Li2BaTiO4 (space group I-42m) / DFT (PBEsol) / total (electronic + ionic) dielectric constant: 11.1